Computed values

H–Si(111) (one Si–H bond per surface Si), band of the bend of SiH bonded to three Si (18 modes per cell), 1.2 nm² cell by r²SCAN+rVV10 → lowest harmonic normal-mode frequency within the band 620 1/cm, upper end of the band's harmonic frequency range 640 1/cm
amorphous SiO2 with 4.1 OH per nm², band of the rock of CH3 bonded to N (mixed with the antisymmetric Si-O stretch of O bonded to two Si; the 3rd highest in wavenumber of 6 such; 6 modes per cell) at the reacting site after the step O-H* + SiMe2(NMe2)2 → O-SiMe(NMe2)2* + CH4, 1.5 nm² cell by r²SCAN+rVV10 (remark: such values missed their lab check in r2SCAN+rVV10; one small patch, and a learned potential made the glass; the product may have lower forms) → lowest harmonic normal-mode frequency within the band 1093 1/cm, upper end of the band's harmonic frequency range 1178 1/cm